Computed values

r²SCAN predicts that ThSi2-type BaGe₂ has a formation energy per atom of -0.58 eV atom⁻¹.